{"compound": "clean In2O3(111) slab with the bixbyite structure", "system": "reaction In(hfac)3* + 3 H* (on O) → In vacancy holding 3 H + In(hfac)3(g) at a top In atom (originally bonded to 5 O), 1.78 nm² supercell", "method": "rev-vdW-DF2//r2SCAN+rVV10", "remark": "not checked against measurements; a state may be metastable; crowded by its periodic images", "energy cost of releasing the etch product from the surface into the gas phase [eV]": 2.81}
{"compound": "diamond cubic Si", "space_group": "Fd-3m", "system": "Cd on Si's site, charge -1, spin 1/2, about Cs symmetry, nucleus: Si with 4 Si at 2.34 to 2.36 Å, 6.12 Å from the atom with the most spin", "method": "DD-PBE0 on HSE06 geometries", "remark": "sensitive to the k-mesh", "local spin population from Voronoi analysis [electrons]": 0.020}
{"compound": "HfSiO4", "space_group": "I41/amd", "system": "vacancy of O next to a vacancy of O, charge +1, spin 1/2, about C2v symmetry, nucleus: O with 1 Si at 1.66 Å and 2 Hf at 2.13 to 2.28 Å, 1.66 Å from the atom with the most spin, mean of 2 alike", "method": "r2SCAN on HSE06 geometries", "remark": "in a test radical the isotropic part was over 25% off the all-electron value", "¹⁷O Fermi contact term [MHz]": -6.12, "anisotropic part b of the ¹⁷O hyperfine interaction (A∥ = a_iso + 2b) [MHz]": -5.35}
{"compound": "hydroxylated α-Al2O3(0001) with a bridging OH density of 15.3 nm⁻²", "system": "band of the Al-O stretch of OH bonded to two Al (the lower in wavenumber of 2 such; 2 modes per cell) at the reacting site after the step O-H* + MoOCl4 → O-MoOCl3* + HCl, 1.4 nm² surface cell", "method": "rev-vdW-DF2", "remark": "such values missed their lab check in r2SCAN+rVV10; the product may have lower forms; less sure, as it couples to atoms that were held", "harmonic freq. (intensity-weighted avg.) [cm-1]": 661}
{"compound": "Ge-H bond cleavage in Ge(SiH3)3-H (a cluster model of SiGe) by F⁻ in aqueous solution", "system": "reactants plus 3 explicit H2O, etchant conc. 1 M, direct non-adduct route", "method": "PBE0-D3(BJ)/SMD//B3LYP-D4", "remark": "this method missed its lab check; a lower path may exist; ωB97M-V's barriers for Ge and SiGe are far above those from measured etch rates", "overall free-energy barrier ΔG‡ (25 °C, largest climb from the reactants or any earlier minimum) [kJ mol⁻¹]": 186.3, "log₁₀(k_TST/s⁻¹) per bond (25 °C, [etchant] = 1 M)": -19.8}
{"compound": "γ-InSe", "space_group": "No. 160", "system": "silicon dopant on a selenium site (Si_Se), at the 3a Wyckoff position with 3 In nearest neighbours, average distance 2.65 Å", "method": "r2SCAN+rVV10", "Si–In nearest-neighbour bond length for charge -1 [Å]": 2.55, "off-center displacement of Si (charge state -1) [Å]": 0.20}
{"compound": "perovskite SrTiO3 with 1 Sc and 1 Nb both substituting for Ti per 4 formula units", "system": "most stable configuration found, fully relaxed, P1 symmetry, pseudocubic a ≤ b ≤ c, clamped single-domain values at 0 K", "method": "GGA-PBEsol", "remark": "the same calculation in r2SCAN+rVV10 missed its lab check; functionals disagree on how polar it is; the cell is polar, so this may be a frozen ferroelectric's response; omits the quantum motion that keeps real SrTiO3 non-polar", "orientationally averaged static dielectric constant": 107, "total (electronic + ionic) dielectric constant along a": 79.1, "static dielectric constant along b": 91.7, "zero-frequency relative permittivity for E ∥ c": 150}
{"compound": "NH2/NH-terminated amorphous Si3N4 (4.3 NH2/nm², 4.3 NH/nm²)", "system": "reaction [C5H7O2]* + Hf(NEtMe)4 → NEtMe* + [C5H7O2]Hf(NEtMe)3 (Hf(NEtMe)4 = tetrakis(ethylmethylamido)hafnium) at a full inhibitor layer of acetylacetone (enol) (bound by Hacac + NH2* → C5H7O2* + NH3; 3.4 per nm²), less one molecule per cell,, 1.16 nm² periodic slab, gas held at 10 Pa", "method": "transition-state theory on HSE06-D3(BJ)//r2SCAN+rVV10", "remark": "not checked against measurements; crowded by its periodic images; from a constrained structure, not a true saddle; its edge-sharing tetrahedra may be unusually reactive; one patch of a glass that a learned potential made; the slab has a lower form; with estimated vibrations", "log10(k/s⁻¹) from the adsorbed state at 250 °C": -28.0}